DFT results

Task: estimate the DFT-r2SCAN result for Fr2PdH6 (Fm-3m).
Answer: V/N 21.4 Å^3/atom